Computed values

- Ni1 O4 V1 [C2/c], neutral Vac_O (3-fold site), 36-atom supercell: PBEsol+DMFT maximum PM-phase persistent d-shell moment 1.649 μB, max. instantaneous d moment 1.770 μB
- Ag5Cu [P4/mmm], (110) surface, 8.1 Å film: HISS E_vac − EF 4.08 eV
- C2 N3 Sc8 [C2/m], (110) facet, 16.6 Å thick film: DFT (r2SCAN) surface formation energy 1.71 J m⁻²
- Bi1 Gd1 O4 [P2₁/c], (001) facet, 3.9 Å thick film: DFT-PBEsol magnetization M 1.17 Bohr magnetons per atom
- ordered In₀.₃₇₅Ga₀.₆₂₅As [P1], neutral V_In (site 3 of 3), supercell size: 32 atoms, reference: pure elements: SG4 (remark: doubtful: it includes the strain energy of another functional's geometry) formation energy 2.98 eV
- B4 Co4 Ta1 Y1 [P4/mmm], neutral V_Ta, 40-atom supercell: r2SCAN+rVV10 electronic density of states near the Fermi level (within about 0.4 eV) 0.458 states/eV per atom
- ordered Cd₀.₇₅Hg₀.₂₅Se₀.₅Te₀.₅ [Amm2]: PET-OMat-S+D3(BJ) (machine-learned potential) enthalpy of formation -0.36 eV atom⁻¹
- Hg1 Pb4 Se5 [C2/m]: hybrid DFT (HSE06) theoretical bandgap 0.63 eV
- B2 Ba2 O6 Sr1 [C2/m], neutral V_Ba, 33-atom supercell: r2SCAN+D4 theoretical largest energy gap near the Fermi level 4.603 eV, theoretical E_LUMO − E_HOMO 0.000 eV
- Cu1 Hf4 Pd1 [P4/mmm], neutral Hᵢ, supercell size: 54 atoms, reference: pure elements: MS-PBEl (remark: doubtful: it includes the strain energy of another functional's geometry) formation energy -0.55 eV
- Cd3Zn2S5 [C2], (100) surface, 17.9 Å film: hybrid DFT (HSE06) E_vac − E_VBM 6.67 eV
- ordered InSe₀.₇₅S₀.₂₅ [P-3m1], neutral V_Se (site 2 of 3), supercell size: 48 atoms, reference: pure elements: r2SCAN+D3(BJ) formation energy 2.59 eV
- In2AlPAs2 [I-4m2], (100) surface, 4.2 Å film: hybrid DFT (HSE06) theoretical direct gap Eg,dir 2.388 eV
- sodium orthotitanate [P-1], neutral Oᵢ, supercell size: 36 atoms, reference: pure elements: DFT-PBEsol formation energy 0.17 eV
- Sn4 Zr5 [P6₃/mcm]: hybrid DFT (HSE06) electronic density of states near the Fermi level (within about 0.4 eV) 0.443 states/eV per atom
- Al1 In2 Ir2 Ni1 Ti3 [Amm2]: PET-OMat-S (machine-learned potential) lowest zone-center optical phonon frequency (negative if imaginary) 86.40 1/cm